According to EAM (force field), CoPt$_{4}$Fe$_{3}$ (space group #139) (remark: not the ground state) has a compression modulus of 218 GPa.